Computed values

Calculations on CeMn2O6 [P-31m] with r²SCAN+U yield a formation energy of -2.5 eV/atom.

With HSE06 hybrid DFT, we obtain for Cu1 Li2 N1 [No. 63] a calculated least direct gap of 1.26 eV, a density of 3.58 g/cm³ and an energy above competing phases of 16 meV/atom.

Calculations on silver oxide [No. 152] with DFT (PBE) yield a density of 8.66 g/cm³, an energy above competing phases of 101 meV/atom, a cohesive energy of 2.71 eV/atom and a states at Fermi level of 0.27 per eV per atom. Experiment gives Ag2O (Pn-3m) a cohesive energy of 849.32 kJ/mol (enthalpy of atomisation at 298 K). Experiment gives Ag2O (cubic, Pn-3m) a density of 7.22 g/cm³ (298 K).

With r²SCAN+rVV10, we obtain for Cl13 Fe3 K3 [No. 3] a volume of 28 Å³/atom.

Calculations on cesium nonachlorodithallate(III) [No. 167] with r²SCAN+rVV10 yield a density of 4.40 g/cm³, an energy above competing phases of -16 meV/atom and a cohesive energy of 2.99 eV/atom.

Calculations on Co1 Ge2 Mn2 [No. 12] with r2SCAN meta-GGA yield a volume of 14 Å³/atom.

With r²SCAN+U, we obtain for Ag1 F7 V1 [No. 4] a volume of 15 Å³/atom.

With HSE06 hybrid DFT, we obtain for Ba1 Sn1 Te4 Tl2 [No. 121] a calculated least direct gap of 1.00 eV.

With r2SCAN meta-GGA, we obtain for I1 K4 O6 Rb1 [No. 8] a magnetic moment of 0.0 μB/atom.

With r²SCAN+U, we obtain for iron(II,III) oxide [No. 74] a calculated band gap of 0.5 eV.

With r²SCAN+rVV10, we obtain for Eu1 Li2 Sn1 [No. 225] a density of 5.52 g/cm³, a cohesive energy of 2.85 eV/atom and a states at Fermi level of 0.196 per eV per atom.

With r2SCAN meta-GGA, we obtain for Au2 F6 Li1 [No. 15] a formation energy of -1.5 eV/atom.

With r2SCAN meta-GGA, we obtain for Lu2Se3 [Pnma] a volume of 23 Å³/atom.

With RPBE, we obtain for Ni3 Pd1 S4 [No. 84] (compare: mixture) a band gap in RPBE of 0.00 eV.

With DFT (PBE), we obtain for KCu2TaSe4 [Ama2] a density of 5.05 g/cm³, an energy above competing phases of 1 meV/atom and a cohesive energy of 4.06 eV/atom.

With r2SCAN meta-GGA, we obtain for Cs2 Fe3 Na1 O6 [No. 5] a volume of 17 Å³/atom.